DFT results

| crystal | symmetry | theory | remark | energy of mixing from NiAu4Ag and NiIn4Ag in the P4/mmm structure [meV/atom] |
|---|---|---|---|---|
| tetragonal NiIn3AuAg | I4/mmm, tetragonal | PET-OMat-S (machine-learned potential) | doubtful: the cell and its end members may not have kept one structure | -30.05 |